Crystal	System	Functional	Remark	Transition level above valence band of amorphous InGaZnO4 (+1/0) [eV]
C substituting for O, with H added, near the a-SiO2/a-InGaZnO4 interface	depth in a-InGaZnO4 = 2.5 Å, relative to interface 2	HSE06 hybrid DFT	one site in one model; one charge is only metastable; the glass itself may hold the carrier; includes a wider rearrangement of the stack; its depth differs with its charge; this method missed its lab check	3.24